crystal	case	functional	remark	log10 k_fwd (k_fwd in s⁻¹, adsorbed reactant) at 250 °C
clean Cu(111)	reaction Hf(NMe2)4 → Hf(NMe2)3* + NMe2* (Hf(NMe2)4 = tetrakis(dimethylamido)hafnium) at a full inhibitor layer of 1,3-diisopropylimidazol-2-ylidene (bound by IiPr → IiPr*; 1.3 per nm²), 1.48 nm² cell, gas at 10 Pa	transition-state theory on rev-vdW-DF2//r2SCAN+rVV10	not checked against measurements; an unconfirmed saddle; the inhibitors move aside, over an unknown barrier; with estimated vibrations	-17.6